compound	symmetry	system	method	result
Zn2HgS3	#43	-	r²SCAN	bulk elastic modulus 71 GPa
Al3Ir5(110) surface	#123	-	r²SCAN	work function φ 5.1 eV
LiMg4Cd4	P-3m1	-	r²SCAN, for the best-conducting or the mean polarisation	first plasmon energy Ep (best-conducting or mean polarisation) 9.06 eV
BeCuLiSiS4	#82	temperature: 300	Boltzmann equation in r²SCAN	mean κ_lat at T = 300 K obtained by solving the phonon Boltzmann equation with r2SCAN force constants 7.48 W/(m·K); lattice thermal conductivity along the least conductive direction at 300 K (r2SCAN) 7.30 W/(m·K); max-to-min anisotropy ratio of the phonon thermal conductivity at 300 K from r²SCAN BTE calculations 1.07; r2SCAN Boltzmann-equation mean phonon linewidth relative to frequency at 300 K 1.73 %; fractional contribution of intermode tunnelling to κph at T = 300 K from the phonon Boltzmann equation in r2SCAN 2.30 %
Si2CS2	#119	-	HSE06	net magnetic moment μ 0.0 μ_B/atom
BeHgSe2	#122	carriers: electrons	full matrix elements in PBEsol, on HSE06's bands	μe from full e–ph matrix elements 420 cm² V⁻¹ s⁻¹
MoPd2O4	#15	-	r²SCAN	computed band-gap energy 0.0 eV
CoNiBe2	P4/mmm	(111) surface, no spin	r²SCAN	work function φ 5.1 eV